First-principles data

We ran hybrid DFT (HSE06) on V_O with 2 N substituting for 2 adjacent O, near the amorphous HfO₂/amorphous In₂O₃ interface (2.4 Å into the amorphous In2O3 from interface 1) (remark: one site in one model; shallow levels aren't counted; the defect moves or rebonds away from this site; a more oxidized form may be more stable) and found that its stable charge with the Fermi level at the VBM of amorphous In2O3 is 6 e and its stable charge with the Fermi level at the CBM of amorphous In2O3 is 5 e.